Simulation summary

Task: estimate the TASK result for the YNbIr₂Sb₂ (110) surface in #31 (8.0 Å thick film).
Answer: EA 3.11 eV

Q: What does TM give for WAlO4 in P21/c?
A: The electronic density of states near the Fermi level (within about 0.4 eV) is 0.464 states/eV per atom.

Q: What does PBEsol give for Sn on the Al site in GdAlO₃ perovskite (1 in every 8 substituted)?
A: The cell length a is 5.376 angstrom, the b-axis length is 7.510 angstrom, the c is 5.284 angstrom, the average distance from the dopant site to its 6 nearest neighbors is 2.023 angstrom and the volume change per atom is 3.465 %.

Task: estimate the HISS result for the KIBr₂ (112̄0) surface in #166 (7.9 Å thick film).
Answer: EA 3.44 eV

Task: estimate the r²SCAN+SOC result for the Sc₂Pd₂Ag (100) surface in #127 (3.7 Å thick film).
Answer: WF 3.82 eV

Q: What does PBEsol give for Cr on the Sb site (3-fold site) in Sb₄Te₃ in #166 (1 in every 16 substituted)?
A: The substitution energy is 1.51 eV.

Q: What does HISS give for the Rb₂CuAuCl₂Br₄ (100) surface in #139 (11.1 Å thick film)?
A: The calculated minimum vertical band gap is 1.395 eV.

Q: What does HSE06 give for vanadium on the Ti site in orthorhombic CaTiO₃ (1 in every 8 substituted) (remark: doubtful: it includes the strain energy of another functional's geometry)?
A: The substitution energy is 1.93 eV.

Task: estimate the r2SCAN result for the neutral Hf vacancy (next to 6 N) in Hf₄BN₃ in #221 (supercell size: 32 atoms).
Answer: mean outward NN displacement Δr around the defect 0.126 angstrom and max. displacement of host atoms 0.126 angstrom

Q: What does PBEsol give for Ni on the Cr site in NaCaCrH₆ in #216 (1 in every 4 substituted) (remark: doubtful: the moment doesn't fit the electron count, so bands are partly filled on this k-mesh)?
A: The total spin moment ms of the cell is 8.148 μ_B and the largest local magnetic moment (spin contribution) is 1.929 μ_B.

Task: estimate the HSE06+D3(BJ) result for the neutral S vacancy (site 4 of 4) in NbWS₂Se₂ in #8 (supercell size: 24 atoms).
Answer: electronic density of states near the Fermi level (within about 0.4 eV) 0.370 states/eV per atom

Task: estimate the PBEsol result for NiAu₂Zn₂ in #12.
Answer: electronic density of states near the Fermi level (within about 0.2 eV) 0.427 states/eV per atom

Q: What does HSE06 give for Sn2Si5C6Ge in Cm?
A: The electronic density of states near the Fermi level (within about 0.4 eV) is 0.083 states/eV per atom.

Task: estimate the PBEsol result for the Cs₂BaI₄ (010) surface in #12 (7.6 Å thick film).
Answer: ionization energy 5.25 eV

Q: What does r2SCAN give for the (110) surface of YSc4Pd5 in P4/mmm (4.7 Å film)?
A: The electronic density of states near the Fermi level (within about 0.2 eV) is 0.783 states/eV per atom.

Task: estimate the PET-MAD-S 1.6 (machine-learned potential) result for La₃Pt₂Ge₄ in #12.
Answer: mean atomic volume 23.0 Å³ per atom